Within HSE06, a neutral Hf vacancy in HfPt7 [C2/m] (32-atom cell) is found to have a D(E) averaged from about 0.4 eV below to about 0.4 eV above E$_F$ of 0.652 states/eV per atom. Within PBEsol, Se-site S (site 1 of 3) in Zr$_4$MgSe$_8$ [C2/m, no. 12] (substitution level 1/16) is found to have a D(E) averaged from about 0.4 eV below to about 0.4 eV above E$_F$ of 0.371 states/eV per atom.